Zr4RhGa (I422) by hybrid DFT (HSE06) => mean density of states in a window of roughly ±0.2 eV centred on EF 0.591 states/eV per atom
YGeS (P4/nmm), (101) surface, 17.2 Å film by hybrid DFT (HSE06) (remark: doubtful) => mean density of states in a window of roughly ±0.2 eV centred on EF 0.221 states/eV per atom
tetragonal tungsten titanium oxide WTiO4 (110) (I41md, no. 109), 4.7 Å slab by DFT (PBEsol) => mean density of states in a window of roughly ±0.2 eV centred on EF 0.454 states/eV per atom
Y2Rh3PdGa4 (C222), Ti substituting for Y, 1 in 6 by hybrid DFT (HSE06) (remark: doubtful: it includes the strain energy of another functional's geometry) => substitution energy 2.47 eV